DFT results

InB3N4 (P3m1)
functional: PET-MAD-S 1.6 (machine-learned potential)
incompressibility: 249 GPa

Mo1 Se4 Te4 W3 (Pmm2), uniaxial strain ∥ [001]: -1%
functional: DFT (r2SCAN)
calculated VBM–CBM gap: 0.81 eV

F6 Na1 Ni1 Ti1 (P321)
functional: PBE+U
ΔH_f: -3.04 eV per atom

Pb2SnTiO6 (P4/mmm)
functional: DFT (PBEsol)
remark: doubtful
average electron effective mass: 0.70 m₀

Al1 N1 (Fm-3m)
functional: GW (G₀W₀@LDA)
calculated VBM–CBM gap: 6.05 eV
expt.: Al1 N1 (wurtzite, P63mc): band gap = 6.23 eV

O3 Pb1 Te1 (P21/m)
functional: DFT (PBEsol)
calculated VBM–CBM gap: 2.16 eV

O3 Sn1 Zn1 (Pnma), with the lattice vectors of CdSnO3
functional: GLLB-SC
average electron effective mass: 0.23 m₀

F1 K3 Te1 (Pm-3m), biaxial ε_∥ = -1.2%, (001) plane
functional: TASK
calculated smallest valence-to-conduction band gap at the same k-point: 5.100 eV

O6 Pb2 Ru1 Zr1 (Pmm2)
functional: vdW-DF-cx
remark: doubtful: the run may have ended in a false, metastable or unconverged electronic or spin state
DOS near E_F (about ±0.2 eV): 0.560 states/eV per atom
maximum spin magnetic moment on a single atom: 0.000 Bohr magnetons

Co2 Cu2 Ni1 (P3m1), uniaxial strain ∥ [0001]: +0.75%
functional: DFT (PBEsol)
calculated VBM–CBM gap: 0.00 eV

Cr5 Se8 (P-3m1), at 2 GPa
functional: DFT-LDA
magnetic moment: 1.03 μB per atom

Cl3 Fe1 Rb1 (P63/mmc), biaxial ε_∥ = +1%, (0001) plane
functional: DFT (PBEsol)
magnetic moment: 0.80 μB per atom

GeSb2Te4, sheet, +2% uniaxial strain along a shortest lattice vector, other dimensions held
functional: DFT (PBE)
strain energy: 2.409 meV/atom
2D uniaxial stress σ (positive in tension): 1.695 N/m

HfTi2Si3 (Cmmm)
functional: DFT (PBEsol)
atomic volume: 15.1 Å^3/atom

Ge1 O4 Sn1 (P321)
functional: DFT (r2SCAN)
ΔH_f: -1.55 eV per atom

As1 C3 Hf3 Zr1 (Pmmm)
functional: DFT-LDA
DOS near E_F (about ±0.2 eV): 0.233 states/eV per atom

Bi1 Ca2 Nb1 O6 (Pmm2)
functional: DFT (PBE)
remark: doubtful
orientationally averaged effective hole mass (harmonic average): 1.110 m₀

Ca1 Hf1 O6 Pb1 Ti1 (P-421m)
functional: MACE-MPA-0 (machine-learned potential)
atomic volume: 12.8 Å^3/atom

As1 Br1 W1, free-standing 2D crystal, +0.5% equibiaxial in-plane strain
functional: DFT-LDA
workfunction: 4.66 eV

Ni1 O6 Ta2 (P-1)
functional: PET-OMat-S (machine-learned potential)
G_VRH: 46.05 GPa
Young's modulus E in the Hill approximation: 116.4 GPa
Voigt-Reuss-Hill Poisson ratio ν_VRH: 0.264
speed of sound (longitudinal, polycrystalline): 4.413 km/s
transverse sound velocity v_t of the polycrystalline aggregate: 2.498 km/s
θ_D^el: 352.5 K

h-BN (P63/mmc)
functional: DFT (PBE)
remark: doubtful
orientationally averaged effective hole mass (harmonic average): 0.943 m₀

C2 Cr3 Mn3 Zn2 (P-4m2), biaxial ε_∥ = -0.75%, (110) plane
functional: DFT (PBE)
DOS near E_F (about ±0.2 eV): 0.866 states/eV per atom
electron spin polarization in an energy window around E_F: 21.13 %
maximum spin magnetic moment on a single atom: 2.079 Bohr magnetons
strain energy: 1.268 meV/atom
average in-plane normal stress (+ tensile, − compressive): -2.144 GPa

Cr1 O6 Rb1 V1 (Imma), at 6 GPa
functional: r²SCAN+rVV10
calculated VBM–CBM gap: 0.78 eV

In1 Sb1 Se2 Te1, free-standing 2D crystal
functional: PBE+D3
remark: doubtful
electron affinity χ: 4.93 eV